Within r2SCAN, AuNbPt in #63 is found to have a colour CIELAB (L*) of 81, a colour CIELAB (a*) of 2, a colour CIELAB (b*) of 6 and a colour CIELAB (C*) of 6.
Within r2SCAN, Ni3Sn-type AlLa3 is found to have a colour CIELAB (L*) of 85, a colour CIELAB (a*) of 0.00, a colour CIELAB (b*) of 2 and a colour CIELAB (C*) of 2.
Within r2SCAN, AgCuSn4 in #15 is found to have a colour CIELAB (L*) of 91, a colour CIELAB (a*) of 0.00, a colour CIELAB (b*) of 2 and a colour CIELAB (C*) of 2.
Within r2SCAN, GeLuPd2 in #62 is found to have a colour CIELAB (L*) of 78, a colour CIELAB (a*) of -1, a colour CIELAB (b*) of 4 and a colour CIELAB (C*) of 4.
BaCu2LaSb2 in #164 was studied in r²SCAN+rVV10, where its colour CIELAB (L*) equals 73, its colour CIELAB (a*) equals 5, its colour CIELAB (b*) equals 10 and its colour CIELAB (C*) equals 11.
In5Pd6Zr in #71 was studied in r2SCAN, where its colour CIELAB (L*) equals 79, its colour CIELAB (a*) equals -2, its colour CIELAB (b*) equals 7 and its colour CIELAB (C*) equals 8.
Cu5Pd6Sb in #65 was studied in r2SCAN, where its colour CIELAB (L*) equals 82, its colour CIELAB (a*) equals -1, its colour CIELAB (b*) equals 4 and its colour CIELAB (C*) equals 4.
Within r2SCAN, Cu3NiY4 in #25 is found to have a colour CIELAB (L*) of 80, a colour CIELAB (a*) of -2, a colour CIELAB (b*) of 9 and a colour CIELAB (C*) of 9.